Computed values

SiO2 on Si(001) under 1.5% biaxial compression, Si atom (bonded to 1 H at 1.47 Å, 1 O at 1.65 Å and 2 Si at 2.28 to 2.31 Å; bonded to the added O; 1.2 Å into the Si from the interface) at interstitial O (charge 0; 0.1 Å into the Si from the interface) in a stack / PBEsol ΔSCF on HSE06 geometries (remark: atoms' shifts narrowly missed their lab check; one small model of the interface; the frozen core made Si's shifts 12% too large in test molecules) / core-level Si 2p binding-energy shift (relative to the mean line inside the Si without the defect) 0.72 eV / initial-state part of the Si 2p shift (relative to the mean line inside the Si without the defect) 0.20 eV / final-state (screening) part of the Si 2p shift (relative to the mean line inside the Si without the defect) 0.52 eV